Calculated properties

When Ca8AgPd3 (P422) is calculated with r²SCAN, the electronic density of states near the Fermi level (within about 0.4 eV) is 0.590 states/eV per atom.